First-principles data

DFT-HSE06 gives In₃GaN₄ (indium gallium nitride) (P4̄3m, #215) (remark: doubtful: it includes the strain energy of another functional's geometry) an energy of mixing from GaN and InN in the F-43m structure of 33.98 meV/atom.